DFT-r2SCAN run on hexagonal Mg6In2Ga (P-62m, No. 189) finished: R(450 nm) = 81 %, R(550 nm) = 79 %, R(633 nm) = 77 %, R(650 nm) = 77 %
DFT-r2SCAN run on rhombohedral La4N3S (R-3m, No. 166) finished: electronic density of states at the Fermi level N(EF) = 0.19 per eV per atom